DFT results

compound & symmetry & method & Re εr at 633 nm wavelength & optical dielectric constant (imaginary part, 633 nm) \\
\hline
cubic RbZn13 & Fm-3c & r2SCAN & -15 & 34 \\
hexagonal GdPdTl & P-62m & r2SCAN & -0.44 & 19 \\
tetragonal ordered SrMg1.5Zn0.5Ge2 & P-4m2 & r2SCAN & 11 & 11 \\
Ba2Au4Zn3Ge & P-4m2 & r2SCAN & -16 & 22 \\